LuInGaAlO6 in Cm, +2.4% uniaxial strain along [010]
functional: PBEsol
remark: doubtful
harmonic mean of the directional hole effective masses: 2.198 m0

WMo3S8 in P-6m2, No. 187, (0001) biaxial strain, ε = -1.6%
functional: rVV10
E_strain: 7.979 meV atom⁻¹
⟨σ∥⟩ (tension positive): -4.412 GPa